Computed values

## Cs3Hg2CdF9 [P-3m1]
r2SCAN results
m*$_{DOS}$ (electrons): 0.41 m0
conduction-band effective DOS at room temperature: 6.5e+18 per cm³
E$_{CB2}$ − E$_{CB1}$: 2.58 eV
effective mass of a hole (m*$_{h}$): 1.0 m0
valence band DOS mass: 6.7 m0
valence band effective density of states N$_{v}$ at room temperature: 4.3e+20 per cm³

## triclinic C$_{6}$H$_{8}$AgBF$_{4}$N$_{4}$ [P$\bar{1}$]
r2SCAN+rVV10 results
m*$_{DOS}$ (electrons): 4.1 m0
conduction-band effective DOS at room temperature: 2.1e+20 per cm³
E$_{CB2}$ − E$_{CB1}$: 0.25 eV
effective mass of a hole (m*$_{h}$): 2.6 m0
valence band DOS mass: 4.2 m0
valence band effective density of states N$_{v}$ at room temperature: 2.2e+20 per cm³